* Fe2ScSi2 (Pbcm): DFT (r2SCAN) modulus of elasticity in shear 114 GPa, Young's modulus 272 GPa
* Ba4Mo3O10 (I4/mmm): r2SCAN+U cell volume per atom 14.6 Å³/atom